Tl on Si's site in diamond cubic Si (space group Fd-3m) (charge 0, spin 1/2, about C3v symmetry, nucleus: Tl with 4 Si at 2.52 to 2.64 Å, part of the defect, 2.64 Å from the atom with the most spin) was studied in DD-PBE0 on HSE06 geometries (remark: probably depends on the cell's size; the isotropic part lacks core polarization), where its isotropic ²⁰⁵Tl hyperfine coupling a equals -809 MHz and its axial ²⁰⁵Tl hyperfine coupling b (A∥ = a + 2b) equals 314 MHz.